Computed values

Q: What does HSE06 hybrid DFT give for a C atom (bonded to 1 C at 1.67 Å and 4 Si at 1.78 to 1.89 Å; 1.7 Å from the defect's centre; 1.7 Å into the 4H-SiC from the interface at the Si face (0001) of 4H-SiC) at a C dangling bond (backed by three Si, a C adatom over a second-layer C) (charge +1; at the interface at the Si face (0001) of 4H-SiC) in a stack of nitrogen-containing SiO2 on the ±(0001) surfaces of 4H-SiC (remark: one small model of the interface)?
A: The ground-state intrinsic atomic orbital charge q_IAO of C is -0.93 e.